the barium aluminum oxide Ba<sub>4</sub>Al<sub>6</sub>O<sub>13</sub> (#217) was studied in HSE06, where its calculated E<sub>g</sub> equals 4.6 eV.
the cadmium telluride CdTe<sub>3</sub> (#164) was studied in r2SCAN+D4 (remark: the magnetic order is undecided), where its maximum atomic magnetic moment μ<sub>max</sub> equals 0.36 μ_B, its saturation magnetisation μ_0M_s equals 0.00 T and its absolute value of the spin polarization at E<sub>F</sub> equals 0.00 %.